First-principles data

r2SCAN+rVV10 predicts that a loss peak (mostly the Si-H stretch of SiH bonded to three Si) in the infrared difference spectrum (after less before, reacting groups only, field normal to the surface, 20 cm-1 line width) of the step Si-H* + SiMe3(NMe2) → Si-SiMe3* + HNMe2 on H-terminated Si(100)-(2×1) (one H per dimer atom) (slab model with a cell area of 1.2 nm²) (remark: not checked against measurements; this method's intensities are noisy on Si and Ge, and weak ones by twofold or more; the product may have lower forms) has an I_IR lost per cell (one line of equal height) of 17 km/mol. r2SCAN+rVV10 gives a loss peak (mostly the scissor of NH2 bonded to Si) in the infrared difference spectrum (after less before, reacting groups only, field normal to the surface, 20 cm-1 line width) of the step Mo(CO)6 → Mo(CO)5* + CO on β-Si3N4(0001) with 6.0 NH2 and 6.0 NH per nm² (1.5 nm² cell) (remark: not checked against measurements; the product may have lower forms) an I_IR lost per cell (one line of equal height) of 100 km/mol. r2SCAN+rVV10 gives a loss peak (mostly the scissor of NH2 bonded to Si) in the infrared difference spectrum (after less before, reacting groups only, field normal to the surface, 20 cm-1 line width) of the step N-H* + SiMe3(NMe2) → N-SiMe3* + HNMe2 on NH2-terminated α-cristobalite SiO2(101) (4.9 NH2/nm²) (slab model with a cell area of 1.6 nm²) (remark: not checked against measurements; one of several forms of this termination; the product may have lower forms) an I_IR lost per cell (one line of equal height) of 35 km/mol. r2SCAN+rVV10 predicts that a loss peak (mostly the O-H stretch of OH bonded to Hf) in the infrared difference spectrum (after less before, reacting groups only, field normal to the surface, 20 cm-1 line width) of the step OH* + CF3COOH → O2CCF3* + H2O on HfO2(-111) (monoclinic, hydroxylated, terminal OH 2.3/nm², bridging OH 2.3/nm²) (slab model with a cell area of 1.3 nm²) (remark: not checked against measurements; the product may have lower forms) has an I_IR lost per cell (one line of equal height) of 8.8 km/mol.